First-principles data

Compound; Space group; Case; Theory; Remark; Electron affinity (EA) [eV]
tungsten ditelluride; -; Se_Te in a sheet, doped with 7.14% selenium; PBEsol; doubtful; 3.56
Po2Bi2S; No. 166; two-dimensional crystal, 2 ML; SG4; -; 4.33
beryllium copper iodide BeCu2I4; No. 121; (101) facet, t_film = 21.0 Å; HSE06; -; 2.40
beryllium cadmium oxide BeCdO2; No. 122; (110) facet, t_film = 9.8 Å; TASK; -; 2.86
ScSbTe3; Pnma; (010) surface, 8.4 Å film; BEEF-vdW; -; 4.37
barium indium aluminum telluride BaInAlTe4; No. 125; (101) facet, t_film = 8.1 Å; HISS+SOC; -; 3.68
Li2SrGeS4; No. 121; (100) facet, t_film = 6.5 Å; SOGGA; -; 3.65
manganese gold oxide MnAuO3; No. 11; (100) facet, t_film = 17.8 Å; HSE06; not the ground state; 5.68
sodium thallium aluminum fluoride NaTl2AlF6; No. 225; (110) facet, t_film = 5.9 Å; HSE06; -; 2.26
B3PAsSb; No. 8; (010) facet, t_film = 3.4 Å; LDA; -; 4.47
potassium lead tin arsenide K2PbSnAs2; No. 156; (11-20) facet, t_film = 10.5 Å; TM; -; 2.95
lead cadmium tin telluride Pb3CdSnTe5; No. 8; (010) facet, t_film = 6.7 Å; PBEsol; -; 4.31
Mg2HfO4; C2/m; (100) surface, 21.1 Å film; r2SCAN+rVV10; -; 2.16
lead manganese bromide PbMnBr4; No. 10; two-dimensional crystal, 2 ML; rVV10; -; 4.48
strontium calcium copper phosphide SrCaCu2P2; No. 164; (11-20) facet, t_film = 6.0 Å; r2SCAN; -; 3.22
NbMo2Se6; -; sheet; r2SCAN; -; 5.38
Pt3Se4Te2; No. 8; two-dimensional crystal, 2 ML; HISS+SOC; doubtful: this k-mesh is coarse for a metal; 3.99
Hg2Zn2STe3; No. 8; (010) facet, t_film = 10.8 Å; LDA; -; 4.61
barium copper sulfide BaCu2S2; No. 62; (001) facet, t_film = 5.1 Å; PBEsol; -; 3.17
mercury zinc sulfide Hg3ZnS4; -; slab model of the (010) surface, about 8 Å thick, orientation given in the ordered crystal's axes, with tellurium in place of the outermost sulfur; HSEsol; -; 3.86
SbGaS2Te; Cc; (010) surface, 18.6 Å film; r2SCAN; -; 4.30
cesium uranium iodide Cs2UI6; No. 164; (10-10) facet, t_film = 14.3 Å; PBEsol; -; 3.88
aluminum niobate; No. 13; (001) facet, t_film = 7.3 Å; TASK; -; 3.04
hafnium tin selenide Hf2SnSe6; -; Pb_Sn in a sheet, site fraction 1/4; r2SCAN; -; 6.02
gallium arsenate; No. 20; (110) facet, t_film = 10.0 Å; r2SCAN; -; 4.68
strontium nitride fluoride; -; slab model of the (001) surface, thickness t ≈ 13 Å; HISS+SOC; -; 1.14
Hf3SSe2Te3; No. 146; two-dimensional crystal, 1 layer thick; BEEF-vdW; doubtful; 4.93
rubidium gold sulfide RbAuS2; No. 127; (100) facet, t_film = 15.3 Å; rev-vdW-DF2; -; 4.55
CaAl2Te4; -; (100) film, about 12 Å thick (on the ordered crystal's own axes), with Se for the outermost Te; MS-B86bl; -; 3.49
ZrSnS3Se; No. 31; two-dimensional crystal, 2 ML; HISS+SOC; doubtful; 6.05
In2AlAs3; Imm2; (010) surface, 18.9 Å film; r2SCAN; -; 4.04
Rb3TaSe2Po2; Fmm2; (110) surface, 12.7 Å film; r2SCAN; -; 3.12